At the DFT (LDA) level, the polar Pca2₁ phase of Hf$_{0.5}$Zr$_{0.5}$O$_{2}$ with 3.12 cat.% Ca and compensating vacancies on 1.56% of O sites ((001) film, in-plane biaxial strain +3%, a single quasi-random Zr$_{16}$Hf$_{15}$CaO$_{63}$ configuration) (remark: not checked against measurements) shows a calculated band gap (counting any defect levels) of 3.39 eV.
According to DFT-PBEsol, HfO$_{2}$:Si in the polar orthorhombic phase at 6.25% cation substitution, the dopants filling adjacent (010) cation planes in turn (Hf$_{30}$Si$_{2}$O$_{64}$ supercell, cell shape and volume relaxed to zero stress) (remark: not checked against measurements) has a calculated band gap (counting any defect levels) of 4.36 eV.
According to HSE06 on r²SCAN+rVV10 geometries, rock salt GaN with Sc on 45.8% of the cation sites (stress-free, one quasi-random Ga26Sc22N48 cell) (remark: this method missed its lab check) has a calculated band gap (counting any defect levels) of 2.63 eV.
At the HSE06 on r²SCAN+rVV10 geometries level, an antiparallel bilayer of GaSe-type AlS on H-MoTe2 in AbA BaaB stacking (stacking written from the bottom layer up, anion sites capitalized, lattice mismatch fully accommodated by strain) (remark: not checked against measurements) shows a calculated band gap of 1.24 eV.
At the DFT-HSE06 level, HfO$_{2}$ with the monoclinic P21/c structure, In acceptors on 12.5% of the cation sublattice, O-site vacancies (3.12%) providing charge compensation (zero pressure, one Hf$_{28}$In$_{4}$O$_{62}$ SQS) (remark: not checked against measurements) shows a calculated band gap (counting any defect levels) of 5.21 eV.
At the DFT (LDA) level, La,Al-codoped m-Hf$_{0.5}$Zr$_{0.5}$O$_{2}$ (P21/c), 3.12% La and 3.12% Al per cation site, compensating V_O on 1.56% of O sites (zero pressure, one Hf$_{15}$Zr$_{15}$LaAlO$_{63}$ SQS) (remark: not checked against measurements) shows a calculated band gap (counting any defect levels) of 3.41 eV.
According to HSE06 on r²SCAN+rVV10 geometries, the polar Pca2₁ phase of HfO$_{2}$ with 3.12 cat.% Sr and compensating vacancies on 1.56% of O sites (epitaxially strained to the (001) plane of the polar phase at -3% biaxial strain, in its own lowest-energy orientation, single Hf$_{31}$SrO$_{63}$ SQS) (remark: not checked against measurements) has a calculated band gap (counting any defect levels) of 5.37 eV.
At the r²SCAN+rVV10 level, BaZrO$_{3}$ (perovskite) (film orientation: (110), biaxial strain: 0%, SG: C2/c) (remark: not checked against measurements; its symmetry isn't settled) shows a calculated band gap of 3.74 eV.
At the HSE06 on r²SCAN+rVV10 geometries level, a 5-layer stack of MoS2 in AbA CaC AbA BaB AbA stacking (sites labeled bottom to top, uppercase for anions and lowercase for cations) (remark: not checked against measurements) shows a calculated band gap of 1.50 eV.
At the DFT-PBEsol level, In/Ta co-substituted Pca2₁ ZrO$_{2}$ (In on 12.5% of cation sites, Ta on 12.5% of cation sites) (zero pressure, one Zr$_{24}$In$_{4}$Ta$_{4}$O$_{64}$ SQS) (remark: not checked against measurements) shows a calculated band gap (counting any defect levels) of 3.56 eV.
According to DFT-HSE06, tetragonal P42/nmc HfO$_{2}$ with Y substituting 12.5% of the cation sites and charge-compensating vacancies on 3.12% of the O sites (zero pressure, one Hf$_{28}$Y$_{4}$O$_{62}$ SQS) (remark: not checked against measurements; the tetragonal cell is distorted, and is tetragonal only on average) has a calculated band gap (counting any defect levels) of 6.05 eV.
According to HSE06 on r²SCAN+rVV10 geometries, polar orthorhombic (Pca2_1) Hf$_{0.5}$Zr$_{0.5}$O$_{2}$, Y on 3.12% of cation sites, Ga on 3.12% of cation sites, compensating O vacancies on 1.56% of O sites (0 GPa, one Hf$_{15}$Zr$_{15}$YGaO$_{63}$ quasirandom supercell, lowest of the unconstrained ferroelectric switching paths found, 32 formula units) has a calculated band gap (at the transition state) of 5.42 eV.
According to DFT-HSE06, Al,Y-codoped m-Hf$_{0.5}$Zr$_{0.5}$O$_{2}$ (P21/c), 3.12% Al and 3.12% Y per cation site, compensating V_O on 1.56% of O sites (zero pressure, one Hf$_{15}$Zr$_{15}$AlYO$_{63}$ SQS) (remark: not checked against measurements) has a calculated band gap (counting any defect levels) of 5.39 eV.
According to HSE06 on r²SCAN+rVV10 geometries, monoclinic (P21/c) ZrO2 with Ga on 12.5% of the cation sites and Nb on 12.5% of the cation sites (stress-free, one quasi-random Zr24Ga4Nb4O64 cell) (remark: not checked against measurements) has a calculated band gap (counting any defect levels) of 4.46 eV.
At the HSE06 on r²SCAN+rVV10 geometries level, t-BaTiO$_{3}$, 180° domain wall, (100) wall plane (under -0.5% biaxial strain in the plane normal to the polar axis) (remark: not checked against measurements) shows a calculated band gap (of a single domain, on the supercell's k-mesh) of 3.37 eV, a calculated band gap (with the walls, on the supercell's k-mesh) of 3.36 eV, a ΔE$_{v}$ (relative to single domain) of 0.00 eV and a conduction-band edge shift relative to a single domain of -0.01 eV.
According to HSE06 on r²SCAN+rVV10 geometries, the polar Pca2₁ phase of HfO$_{2}$ with 3.12 cat.% Mg and compensating vacancies on 1.56% of O sites (ε = 0% (biaxial), (111) film, Hf$_{31}$MgO$_{63}$ SQS supercell, uniform P reversal along the tetragonal-mediated path) (remark: the tetragonal structure is distorted) has a calculated band gap (at the transition state) of 5.88 eV.
At the DFT-PBEsol level, wurtzite-structure Ga$_{0.75}$Sc$_{0.25}$N with 16.7% of its cation sites occupied by B (zero pressure, one Ga$_{28}$Sc$_{12}$B$_{8}$N$_{48}$ SQS) (remark: the same calculation in HSE06 missed its lab check) shows a calculated band gap (counting any defect levels) of 2.15 eV.
According to HSE06 on r²SCAN+rVV10 geometries, monoclinic (P21/c) Hf0.5Zr0.5O2 (clamped to the polar phase's (111) plane at +2% biaxial strain, in its own lowest orientation, one quasi-random Hf16Zr16O64 cell) (remark: not checked against measurements) has a calculated band gap of 5.66 eV.
According to DFT (LDA), polar orthorhombic (Pca21) HfO2 (clamped to the polar phase's (001) plane at -3% biaxial strain, in its own lowest orientation) (remark: not checked against measurements) has a calculated band gap of 4.23 eV.
At the HSE06 on r²SCAN+rVV10 geometries level, wurtzite GaN with Sc on 8.33% of the cation sites ((0001) film at +2% biaxial strain, one quasi-random Ga44Sc4N48 cell) (remark: this method missed its lab check) shows a calculated band gap (counting any defect levels) of 3.12 eV.
At the HSE06 on r²SCAN+rVV10 geometries level, polar orthorhombic Hf$_{0.5}$Zr$_{0.5}$O$_{2}$ with Ti substituting for 6.25% of the cations (ε = -3% (biaxial), (001) film, Hf$_{15}$Zr$_{15}$Ti$_{2}$O$_{64}$ SQS supercell, uniform P reversal along the tetragonal-mediated path) shows a calculated band gap (at the transition state) of 4.76 eV.
At the HSE06 on r²SCAN+rVV10 geometries level, polar orthorhombic (Pca21) HfO2 with Al on 6.25% of the cation sites and compensating vacancies on 1.56% of the O sites, with the dopants filling adjacent cation planes in turn, normal to the polar phase's b axis (stress-free, Hf30Al2O63 cell, uniform polarization reversal through the tetragonal structure) shows a calculated band gap (at the transition state) of 5.64 eV.
According to DFT-HSE06, Hf$_{0.5}$Zr$_{0.5}$O$_{2}$ with the monoclinic P21/c structure, Ho acceptors on 6.25% of the cation sublattice, O-site vacancies (1.56%) providing charge compensation (zero pressure, one Hf$_{15}$Zr$_{15}$Ho$_{2}$O$_{63}$ SQS) (remark: not checked against measurements; 4f levels left out) has a calculated band gap (counting any defect levels) of 5.33 eV.
According to DFT-PBEsol, zinc-blende-type Ga$_{0.75}$Sc$_{0.25}$N alloyed with Al at a cation fraction of 50% (zero pressure, one Al$_{24}$Sc$_{12}$Ga$_{12}$N$_{48}$ SQS) (remark: the same calculation in HSE06 missed its lab check) has a calculated band gap (counting any defect levels) of 2.91 eV.